Computed values

Task: estimate the harmonic transition-state theory on RPBE//rev-vdW-DF2 result for the reaction Mo((CH3)3CN)* + O* → Mo(CH3C(CH2)(CH3)N)* + OH* on Mo(321).
Answer: log10 of the forward rate constant in site⁻¹ s⁻¹ at 200 °C and unit coverages -7.3, log10 of the forward rate constant in site⁻¹ s⁻¹ at 300 °C and unit coverages -3.9, log10 of the forward rate constant in site⁻¹ s⁻¹ at 400 °C and unit coverages -1.5 and base-10 logarithm of the per-site reverse rate constant in s⁻¹ at 300 °C and unit coverages 3.2

Q: What does harmonic transition-state theory on optB88-vdW//rev-vdW-DF2 give for CHCHCHCHCCHC(ads) → CCHCHCHCCHC(ads) + H(ads) on the Ni(111) surface (remark: the same calculation in rev-vdW-DF2 missed its lab check on barriers)?
A: The log10 of the forward rate coefficient in s⁻¹ at 200 °C is 8.6, the log10 of the forward rate coefficient in s⁻¹ at 300 °C is 9.5, the log10 of the forward rate coefficient in s⁻¹ at 400 °C is 10.1 and the base-10 logarithm of the per-site reverse rate constant in s⁻¹ at 300 °C and unit coverages is 8.0.

Task: estimate the harmonic transition-state theory on rev-vdW-DF2 result for HCOOH(ads) → COOH(ads) + H(ads) on the Rh(211) surface (remark: this method missed its lab check on barriers).
Answer: log10 of the forward rate coefficient in s⁻¹ at 200 °C 11.5, log10 of the forward rate coefficient in s⁻¹ at 300 °C 11.7, log10 of the forward rate coefficient in s⁻¹ at 400 °C 11.8, base-10 logarithm of the per-site reverse rate constant in s⁻¹ at 300 °C and unit coverages 6.4 and log10 of the reaction probability per gas-surface collision at 300 °C 0.0

Q: What does harmonic transition-state theory on RPBE//rev-vdW-DF2 give for the surface reaction SiBr4(ads) → SiBr3(ads) + Br(ads) on C49-TiSi2(021) with Si termination (lattice parameters a < c < b) (remark: the reactant is unbound in this method, so this means little)?
A: The log10 of the forward rate coefficient in s⁻¹ at 200 °C is 7.6, the log10 of the forward rate coefficient in s⁻¹ at 300 °C is 8.6 and the log10 of the forward rate coefficient in s⁻¹ at 400 °C is 9.3.

Task: estimate the harmonic transition-state theory on r2SCAN+rVV10//rev-vdW-DF2 result for the reaction Ru(EtCp)2* → Ru(cyclo[C(CHCH3)CHCHCHCH])(EtCp)* + H* on Ru(0001) precovered with 10.1 H per nm² (1.59 nm² cell) (remark: the same calculation in rev-vdW-DF2 missed its lab check on clean surfaces' barriers; the search may have missed a lower arrangement of the layer; may be too fast, as any rise to the separated fragments isn't counted).
Answer: log10 of the forward rate coefficient in s⁻¹ at 200 °C 9.2, log10 of the forward rate coefficient in s⁻¹ at 300 °C 9.9 and log10 of the forward rate coefficient in s⁻¹ at 400 °C 10.4

Q: What does harmonic transition-state theory on optB88-vdW//rev-vdW-DF2 give for the reaction cyclo[CH2CHCHCHCHCH]* → C6H6* + H* on Si-terminated Mo5Si3(110) (remark: the same calculation in rev-vdW-DF2 missed its lab check on barriers)?
A: The log10 of the forward rate coefficient in s⁻¹ at 200 °C is 4.8, the log10 of the forward rate coefficient in s⁻¹ at 300 °C is 6.3, the log10 of the forward rate coefficient in s⁻¹ at 400 °C is 7.4 and the base-10 logarithm of the per-site reverse rate constant in s⁻¹ at 300 °C and unit coverages is 4.4.

Task: estimate the harmonic transition-state theory on rev-vdW-DF2 result for the surface reaction AlCl* ⟶ Al* + Cl* on the Al/Sc-terminated Al3Sc(111) slab (remark: this method missed its lab check on barriers).
Answer: log10 of the forward rate coefficient in s⁻¹ at 200 °C 10.2, log10 of the forward rate coefficient in s⁻¹ at 300 °C 10.6, log10 of the forward rate coefficient in s⁻¹ at 400 °C 10.9, base-10 logarithm of the per-site reverse rate constant in s⁻¹ at 300 °C and unit coverages 10.1 and log10 of the reaction probability per gas-surface collision at 300 °C 0.0

Q: What does harmonic transition-state theory on optB88-vdW//rev-vdW-DF2 give for *SiClF → *SiCl + *F on NbSi2(10-12) (Si-terminated) (remark: the same calculation in rev-vdW-DF2 missed its lab check on barriers; the surface itself rearranges)?
A: The log10 of the forward rate coefficient in s⁻¹ at 200 °C is 7.7, the log10 of the forward rate coefficient in s⁻¹ at 300 °C is 8.5, the log10 of the forward rate coefficient in s⁻¹ at 400 °C is 9.0 and the base-10 logarithm of the per-site reverse rate constant in s⁻¹ at 300 °C and unit coverages is 6.4.

Q: What does harmonic transition-state theory on optB88-vdW//rev-vdW-DF2 give for MoO(OH)Cl* dissociation to Mo(OH)Cl* and O* on the Mo/N termination of β-Mo2N(001) (remark: the same calculation in rev-vdW-DF2 missed its lab check on barriers)?
A: The log10 of the forward rate coefficient in s⁻¹ at 200 °C is 0.3, the log10 of the forward rate coefficient in s⁻¹ at 300 °C is 2.5, the log10 of the forward rate coefficient in s⁻¹ at 400 °C is 4.0 and the base-10 logarithm of the per-site reverse rate constant in s⁻¹ at 300 °C and unit coverages is 8.0.

Q: What does harmonic transition-state theory on rev-vdW-DF2 give for CH2CHC(ads) → CHCHC(ads) + H(ads) on the Ir(111) surface (remark: this method missed its lab check on barriers)?
A: The log10 of the forward rate coefficient in s⁻¹ at 200 °C is 6.8, the log10 of the forward rate coefficient in s⁻¹ at 300 °C is 7.9, the log10 of the forward rate coefficient in s⁻¹ at 400 °C is 8.7 and the base-10 logarithm of the per-site reverse rate constant in s⁻¹ at 300 °C and unit coverages is 7.7.

Task: estimate the harmonic transition-state theory on RPBE//rev-vdW-DF2 result for the loss of one Br atom from adsorbed Ti(NH2)Br3 to the N/Ti-terminated TiN(100) surface, leaving Ti(NH2)Br2* and Br*.
Answer: log10 of the forward rate coefficient in s⁻¹ at 200 °C 4.4, log10 of the forward rate coefficient in s⁻¹ at 300 °C 6.0, log10 of the forward rate coefficient in s⁻¹ at 400 °C 7.0 and base-10 logarithm of the per-site reverse rate constant in s⁻¹ at 300 °C and unit coverages 10.0

Q: What does harmonic transition-state theory on optB88-vdW//rev-vdW-DF2 give for the reaction CO* → C* + O* on Ni/Si-terminated NiSi(111) (remark: the same calculation in rev-vdW-DF2 missed its lab check on barriers)?
A: The log10 of the forward rate coefficient in s⁻¹ at 200 °C is 2.4, the log10 of the forward rate coefficient in s⁻¹ at 300 °C is 4.0, the log10 of the forward rate coefficient in s⁻¹ at 400 °C is 5.2 and the log10 of the reaction probability per gas-surface collision at 300 °C is -3.8.

Task: estimate the harmonic transition-state theory on RPBE//rev-vdW-DF2 result for the reaction WO2F* → WOF* + O* on W(110).
Answer: log10 of the forward rate coefficient in s⁻¹ at 200 °C 12.5, log10 of the forward rate coefficient in s⁻¹ at 300 °C 12.6, log10 of the forward rate coefficient in s⁻¹ at 400 °C 12.6 and base-10 logarithm of the per-site reverse rate constant in s⁻¹ at 300 °C and unit coverages 5.9

Task: estimate the harmonic transition-state theory on rev-vdW-DF2 result for the reaction MoCl5* + SiH3* → MoCl4* + SiH3Cl* on Si-terminated hexagonal MoSi2(10-11) (remark: this method missed its lab check on barriers; the surface itself rearranges; close to its periodic image, so may depend on the cell's size; only an estimate, as no saddle converged).
Answer: log10 of the forward rate constant in site⁻¹ s⁻¹ at 200 °C and unit coverages 0.0, log10 of the forward rate constant in site⁻¹ s⁻¹ at 300 °C and unit coverages 2.3, log10 of the forward rate constant in site⁻¹ s⁻¹ at 400 °C and unit coverages 3.8 and base-10 logarithm of the per-site reverse rate constant in s⁻¹ at 300 °C and unit coverages 3.7

Task: estimate the harmonic transition-state theory on r2SCAN+rVV10//rev-vdW-DF2 result for the reaction Al(CH3)3Cl* + Cu* → Al(CH3)2Cl* + Cu(CH3)* on Cu(111) (remark: the same calculation in rev-vdW-DF2 missed its lab check on barriers; the saddle is only one stage's, and another may be higher; DFT didn't follow the whole path).
Answer: log10 of the forward rate constant in site⁻¹ s⁻¹ at 200 °C and unit coverages 11.1, log10 of the forward rate constant in site⁻¹ s⁻¹ at 300 °C and unit coverages 11.3 and log10 of the forward rate constant in site⁻¹ s⁻¹ at 400 °C and unit coverages 11.5

Q: What does harmonic transition-state theory on r2SCAN+rVV10//rev-vdW-DF2 give for RhCl(CO)2* + AlH2* → Rh(CO)2* + AlH2Cl* on RhAl(110) (Al/Rh termination) (remark: the same calculation in rev-vdW-DF2 missed its lab check on barriers; the saddle is only one stage's, and another may be higher; DFT didn't follow the whole path; the saddle is mainly another motion than the bond's breaking)?
A: The log10 of the forward rate constant in site⁻¹ s⁻¹ at 200 °C and unit coverages is 6.9, the log10 of the forward rate constant in site⁻¹ s⁻¹ at 300 °C and unit coverages is 8.0, the log10 of the forward rate constant in site⁻¹ s⁻¹ at 400 °C and unit coverages is 8.7 and the base-10 logarithm of the per-site reverse rate constant in s⁻¹ at 300 °C and unit coverages is -5.4.

Q: What does harmonic transition-state theory on RPBE//rev-vdW-DF2 give for *CH3NHCH2 → *CH3NHCH + *H on CoSi2(111) (Si-terminated)?
A: The log10 of the forward rate coefficient in s⁻¹ at 200 °C is 10.4, the log10 of the forward rate coefficient in s⁻¹ at 300 °C is 11.0, the log10 of the forward rate coefficient in s⁻¹ at 400 °C is 11.5 and the base-10 logarithm of the per-site reverse rate constant in s⁻¹ at 300 °C and unit coverages is 11.4.

Task: estimate the harmonic transition-state theory on rev-vdW-DF2 result for the AlH(CH3)2* + Ti(CH3)Cl3* ⟶ AlH(CH3)2Cl* + Ti(CH3)Cl2* step at the Al-terminated γ-TiAl (110) slab (remark: this method missed its lab check on barriers).
Answer: log10 of the forward rate constant in site⁻¹ s⁻¹ at 200 °C and unit coverages 2.7, log10 of the forward rate constant in site⁻¹ s⁻¹ at 300 °C and unit coverages 4.6 and log10 of the forward rate constant in site⁻¹ s⁻¹ at 400 °C and unit coverages 5.9

Task: estimate the harmonic transition-state theory on optB88-vdW//rev-vdW-DF2 result for the reaction Hdmap* → dmap* + H* on Al/Ni-terminated NiAl(110) (Hdmap: 1-dimethylamino-2-propanol, dmap: 1-dimethylamino-2-propoxide) (remark: the same calculation in rev-vdW-DF2 missed its lab check on barriers).
Answer: log10 of the forward rate coefficient in s⁻¹ at 200 °C 10.0, log10 of the forward rate coefficient in s⁻¹ at 300 °C 10.3, log10 of the forward rate coefficient in s⁻¹ at 400 °C 10.6, base-10 logarithm of the per-site reverse rate constant in s⁻¹ at 300 °C and unit coverages 3.5 and log10 of the reaction probability per gas-surface collision at 300 °C 0.0

Q: What does harmonic transition-state theory on RPBE//rev-vdW-DF2 give for *CH3OH → *CH2OH + *H on Al3Ta(110) (Al-terminated)?
A: The log10 of the forward rate coefficient in s⁻¹ at 200 °C is -5.1, the log10 of the forward rate coefficient in s⁻¹ at 300 °C is -2.1, the log10 of the forward rate coefficient in s⁻¹ at 400 °C is 0.0 and the log10 of the reaction probability per gas-surface collision at 300 °C is -16.1.

Q: What does harmonic transition-state theory on optB88-vdW//rev-vdW-DF2 give for *SiF2I2 → *SiFI2 + *F on NiSi2(111) (Si-terminated) (remark: the same calculation in rev-vdW-DF2 missed its lab check on barriers; only an estimate, as no saddle converged)?
A: The log10 of the forward rate coefficient in s⁻¹ at 200 °C is 8.3, the log10 of the forward rate coefficient in s⁻¹ at 300 °C is 9.1, the log10 of the forward rate coefficient in s⁻¹ at 400 °C is 9.6, the base-10 logarithm of the per-site reverse rate constant in s⁻¹ at 300 °C and unit coverages is 1.2 and the log10 of the reaction probability per gas-surface collision at 300 °C is -3.1.

Q: What does harmonic transition-state theory on RPBE//rev-vdW-DF2 give for the reaction Al(Cp)* → Al* + (Cp)* on Al/Ir-terminated IrAl(110)?
A: The log10 of the forward rate coefficient in s⁻¹ at 200 °C is -6.0, the log10 of the forward rate coefficient in s⁻¹ at 300 °C is -2.9, the log10 of the forward rate coefficient in s⁻¹ at 400 °C is -0.7, the base-10 logarithm of the per-site reverse rate constant in s⁻¹ at 300 °C and unit coverages is 8.0 and the log10 of the reaction probability per gas-surface collision at 300 °C is 0.0.

Task: estimate the harmonic transition-state theory on rev-vdW-DF2 result for the reaction Ta(HI)NI2* → TaNI2* + HI* on N-terminated ε-TaN(10-11) (remark: this method missed its lab check on barriers; the saddle is mainly another motion than the bond's breaking; further bonds break past the saddle).
Answer: log10 of the forward rate coefficient in s⁻¹ at 200 °C 10.1, log10 of the forward rate coefficient in s⁻¹ at 300 °C 10.5, log10 of the forward rate coefficient in s⁻¹ at 400 °C 10.8 and base-10 logarithm of the per-site reverse rate constant in s⁻¹ at 300 °C and unit coverages 5.0

Q: What does harmonic transition-state theory on rev-vdW-DF2 give for the reaction SiO* → O* + Si* on Ru/Si-terminated CsCl-type RuSi(110) (remark: this method missed its lab check on barriers; a pose that displaces a surface atom is lower)?
A: The log10 of the forward rate coefficient in s⁻¹ at 200 °C is 3.4, the log10 of the forward rate coefficient in s⁻¹ at 300 °C is 4.9 and the log10 of the forward rate coefficient in s⁻¹ at 400 °C is 5.9.

Q: What does harmonic transition-state theory on rev-vdW-DF2 give for the loss of one Cl atom from adsorbed CoCl2 to the Al/Co-terminated CoAl(110) surface, leaving CoCl* and Cl* (remark: this method missed its lab check on barriers; it probably has a faster way to split; no saddle was found on the path)?
A: The log10 of the forward rate coefficient in s⁻¹ at 200 °C is 13.0, the log10 of the forward rate coefficient in s⁻¹ at 300 °C is 13.1, the log10 of the forward rate coefficient in s⁻¹ at 400 °C is 13.1 and the log10 of the reaction probability per gas-surface collision at 300 °C is 0.0.

Task: estimate the harmonic transition-state theory on RPBE//rev-vdW-DF2 result for the ligand dissociation step Ru(cyclo[CH2CHCHCHCHCH])(CO)3(ad) → cyclo[CH2CHCHCHCHCH](ad) + Ru(CO)3(ad) on the Al-terminated (100) facet of RuAl.
Answer: log10 of the forward rate coefficient in s⁻¹ at 200 °C 12.7, log10 of the forward rate coefficient in s⁻¹ at 300 °C 12.7, log10 of the forward rate coefficient in s⁻¹ at 400 °C 12.7 and base-10 logarithm of the per-site reverse rate constant in s⁻¹ at 300 °C and unit coverages -7.9

Task: estimate the harmonic transition-state theory on r2SCAN+rVV10//rev-vdW-DF2 result for the reaction Al(N(CH3)2)(C2H5)2* → Al(C2H5)2* + N(CH3)2* on Al-terminated Al3Ti(110) (remark: the same calculation in rev-vdW-DF2 missed its lab check on barriers).
Answer: log10 of the forward rate coefficient in s⁻¹ at 200 °C 1.5, log10 of the forward rate coefficient in s⁻¹ at 300 °C 3.6, log10 of the forward rate coefficient in s⁻¹ at 400 °C 5.1, base-10 logarithm of the per-site reverse rate constant in s⁻¹ at 300 °C and unit coverages 2.9 and log10 of the reaction probability per gas-surface collision at 300 °C 0.0

Task: estimate the harmonic transition-state theory on r2SCAN+rVV10//rev-vdW-DF2 result for *Al(CH3)2Cl → *Al(CH3)2 + *Cl on theta-CuAl2(001) (Al-terminated) (remark: the same calculation in rev-vdW-DF2 missed its lab check on barriers).
Answer: log10 of the forward rate coefficient in s⁻¹ at 200 °C 7.0, log10 of the forward rate coefficient in s⁻¹ at 300 °C 8.0, log10 of the forward rate coefficient in s⁻¹ at 400 °C 8.6, base-10 logarithm of the per-site reverse rate constant in s⁻¹ at 300 °C and unit coverages 11.1 and log10 of the reaction probability per gas-surface collision at 300 °C 0.0

Task: estimate the harmonic transition-state theory on optB88-vdW//rev-vdW-DF2 result for the reaction CH3N(CH3)CH2CHN(CH3)CH3* → CH3N(CH3)CHCHN(CH3)CH3* + H* on Co(0001) (remark: the same calculation in rev-vdW-DF2 missed its lab check on barriers).
Answer: log10 of the forward rate coefficient in s⁻¹ at 200 °C 8.3, log10 of the forward rate coefficient in s⁻¹ at 300 °C 9.1, log10 of the forward rate coefficient in s⁻¹ at 400 °C 9.7 and base-10 logarithm of the per-site reverse rate constant in s⁻¹ at 300 °C and unit coverages 6.5

Task: estimate the harmonic transition-state theory on rev-vdW-DF2 result for *CH2N → *HCN + *H on t-WSi2(112) (tetragonal phase, Si-terminated) (remark: this method missed its lab check on barriers; the barrier may be too low, as DFT didn't follow the whole path).
Answer: log10 of the forward rate coefficient in s⁻¹ at 200 °C 1.0, log10 of the forward rate coefficient in s⁻¹ at 300 °C 3.1 and log10 of the forward rate coefficient in s⁻¹ at 400 °C 4.7